Formula & Symmetry & Theory & Result \\
\hline
Ba₃SrN₂F₂ & Cm & r2SCAN meta-GGA & piezoelectric d coefficient for hydrostatic loading 5.0 pC/N; largest shear component of the piezoelectric tensor d_ij 110.9 pC/N; max. thickness-shear k² 27.1 % \\
CsNaLi₃Cl₅ & Pm & r2SCAN meta-GGA & piezoelectric d coefficient for hydrostatic loading 25.9 pC/N; largest shear component of the piezoelectric tensor d_ij 85.7 pC/N; max. thickness-shear k² 33.6 % \\
LiInS₂ & Pna2₁ & r2SCAN meta-GGA & piezoelectric d coefficient for hydrostatic loading 0.4 pC/N; minimum principal piezoelectric strain coefficient for a field along the polar axis -5.3 pC/N; largest shear component of the piezoelectric tensor d_ij 11.9 pC/N; max. thickness-shear k² 4.2 % \\
PbHfO₃ & R3m & r2SCAN meta-GGA & piezoelectric d coefficient for hydrostatic loading 9.5 pC/N; minimum principal piezoelectric strain coefficient for a field along the polar axis 2.2 pC/N; largest shear component of the piezoelectric tensor d_ij 56.7 pC/N; max. thickness-shear k² 27.9 % \\
Li4Al3Ge3O12I & P-43n & r2SCAN meta-GGA & piezoelectric d coefficient for hydrostatic loading 0.0 pC/N; largest shear component of the piezoelectric tensor d_ij 4.2 pC/N; max. thickness-shear k² 1.4 % \\
KIO₃ & R3c & r2SCAN meta-GGA & piezoelectric d coefficient for hydrostatic loading 47.3 pC/N; largest shear component of the piezoelectric tensor d_ij 66.1 pC/N; max. thickness-shear k² 20.2 % \\
Cs₃NbF₈ & I4̄2m & r2SCAN meta-GGA & piezoelectric d coefficient for hydrostatic loading 0.0 pC/N; largest shear component of the piezoelectric tensor d_ij 21.3 pC/N \\
NaBa₃Cl₇ & P6₃ & r2SCAN+rVV10 & piezoelectric d coefficient for hydrostatic loading 0.9 pC/N; minimum principal piezoelectric strain coefficient for a field along the polar axis -4.6 pC/N; largest shear component of the piezoelectric tensor d_ij 9.9 pC/N; max. thickness-shear k² 1.1 % \\
BiGaO₃ & Pc & r2SCAN meta-GGA & piezoelectric d coefficient for hydrostatic loading 5.7 pC/N; largest shear component of the piezoelectric tensor d_ij 21.8 pC/N; max. thickness-shear k² 5.5 % \\
SmSiBO₅ & P3₁ & r2SCAN meta-GGA & piezoelectric d coefficient for hydrostatic loading 0.9 pC/N; minimum principal piezoelectric strain coefficient for a field along the polar axis -1.0 pC/N; largest shear component of the piezoelectric tensor d_ij 2.8 pC/N; max. thickness-shear k² 0.8 % \\
K₂SnO₃ & Cmc2₁ & r2SCAN meta-GGA & piezoelectric d coefficient for hydrostatic loading 0.9 pC/N; minimum principal piezoelectric strain coefficient for a field along the polar axis -11.5 pC/N; largest shear component of the piezoelectric tensor d_ij 26.9 pC/N; max. thickness-shear k² 9.0 % \\
V₂O₅ & Cc & r2SCAN meta-GGA & piezoelectric d coefficient for hydrostatic loading 30.0 pC/N; largest shear component of the piezoelectric tensor d_ij 31.3 pC/N; max. thickness-shear k² 11.4 % \\
benitoite-type BaTiSi₃O₉ & - & r2SCAN meta-GGA & piezoelectric d coefficient for hydrostatic loading 0.0 pC/N; largest shear component of the piezoelectric tensor d_ij 0.2 pC/N; max. thickness-shear k² 0.0 % \\
KBrO₃ & R3m & r2SCAN meta-GGA & piezoelectric d coefficient for hydrostatic loading 32.4 pC/N; minimum principal piezoelectric strain coefficient for a field along the polar axis -6.2 pC/N; largest shear component of the piezoelectric tensor d_ij 36.9 pC/N; max. thickness-shear k² 14.9 % \\
Ba₃Ga₃NbSi₂O₁₄ & P321 & r2SCAN meta-GGA & piezoelectric d coefficient for hydrostatic loading 0.0 pC/N; largest shear component of the piezoelectric tensor d_ij 11.6 pC/N; max. thickness-shear k² 5.0 % \\
Sm₃AuSnS₇ & P6₃ & r2SCAN meta-GGA & piezoelectric d coefficient for hydrostatic loading 17.7 pC/N; minimum principal piezoelectric strain coefficient for a field along the polar axis -19.2 pC/N; largest shear component of the piezoelectric tensor d_ij 59.0 pC/N; max. thickness-shear k² 20.7 % \\